## FeCrSe2 (P-4m2)
HSE06 results
remark: not the ground state
calculated bandgap: 0.0 eV

## ordered CaZn0.75Hg0.25As (P1)
PET-MAD-S 1.6+D3(BJ) (machine-learned potential) results
bulk modulus K: 54 GPa

## AlB4N5 (I-4), 8 GPa
r2SCAN results
lowest zone-centre optic mode frequency (negative when imaginary): 471.3 cm⁻¹
lattice thermal conductivity at 300 K, averaged over x, y and z: 206.4 W/m-K
lattice contribution to the thermal conductivity normal to the c axis at 300 K: 207.1 W/m-K
lattice thermal conductivity parallel to c (300 K): 204.9 W/m-K
average lattice thermal conductivity of the isotopically pure crystal at 300 K: 224.4 W/m-K

## SnNi2Sb (P-6m2)
WC results
electronic DOS in a window of about ±0.2 eV centered on the Fermi energy: 0.500 states/eV per atom
average Fermi velocity: 6.470 10⁵ m/s

## NaGeAs (P3m1)
PBEsol+D3 results
elastic stiffness constant C33: 52.33 GPa
elastic stiffness constant C44: 16.97 GPa
isotropic Poisson ratio (VRH): 0.240
longitudinal wave velocity of the polycrystalline aggregate: 4.137 km/s
transverse wave speed cT in a polycrystalline solid: 2.419 km/s
Debye temperature from elastic constants: 281.8 K

## NiCoWSi3 (Pmm2)
r2SCAN results
electronic DOS in a window of about ±0.4 eV centered on the Fermi energy: 0.573 states/eV per atom

## RuTi2Ta (P4/mmm)
TM results
heat of formation: -0.4 eV atom⁻¹

## Mg2HgZn5S8 (P3m1)
PET-OMat-S+D3(BJ) (machine-learned potential) results
bulk modulus K: 68 GPa

## ordered In0.25Ga0.5Al0.25As (Amm2), uniaxial strain ε = -1% along [100]
PBEsol results
calculated smallest valence-to-conduction band gap at the same k-point: 0.291 eV

## ordered Na0.5Li0.5NiO2 (P-1)
PBEsol results
heat of formation: -1.2 eV atom⁻¹

## Zn2CdSTe2 (I-4m2), uniaxial strain ε = -1.5% along [001]
TASK results
calculated bandgap: 2.1 eV

## SnKSe2S (P-1)
HSE06 results
remark: doubtful: it relaxed to a cell whose proportions differ from the given one's by over 8%
calculated bandgap: 2.4 eV

## GaPtZr (P6_3/mmc)
HSE06 results
lowest zone-centre optic mode frequency (negative when imaginary): 55.91 cm⁻¹

## Cu2Ag3 (Fmmm)
HSEsol results
mean atomic volume: 15 Å3/atom

## VSn (R-3m)
HSE06 results
calculated bandgap: 0.0 eV

## ZrPdAl (P63/mmc)
vdW-DF-C09 results
remark: doubtful: it includes the strain energy of another functional's geometry
heat of formation: -0.7 eV atom⁻¹

## ordered CaZnSi0.5Ge0.5 (P-6m2)
r2SCAN results
lowest zone-centre optic mode frequency (negative when imaginary): 79.63 cm⁻¹

## AgCu2SbTe4 (C2/m)
MACE-MPA-0 (machine-learned potential) results
heat of formation: 0.0 eV atom⁻¹

## HgNa2Cl4 (Cmmm)
WC results
mean atomic volume: 25 Å3/atom

## Ru3NbTaHf (P4mm)
vdW-DF-C09 results
remark: doubtful: it includes the strain energy of another functional's geometry
heat of formation: -0.4 eV atom⁻¹

## Sn2ZrS4Se2 (P3m1), 4 GPa
LDA results
calculated bandgap: 0.3 eV

## RuCrTiTa (P4mm)
BEEF-vdW results
mean atomic volume: 15 Å3/atom

## Cu2NiNb (P4mm), lattice parameters set to MoNiCu2 values
r2SCAN results
electronic DOS in a window of about ±0.2 eV centered on the Fermi energy: 0.594 states/eV per atom
average Fermi velocity: 4.466 10⁵ m/s

## NbYO4 (P2/c), 7.5 GPa
PBEsol results
remark: without LO-TO splitting
highest phonon wavenumber at q = 0 (without LO–TO splitting): 812 cm⁻¹
measured: NbYO4 (M fergusonite (monoclinic), C2/c) at ambient pressure: highest zone-centre phonon = 832 cm⁻¹ (Raman-active modes only, Raman spectroscopy)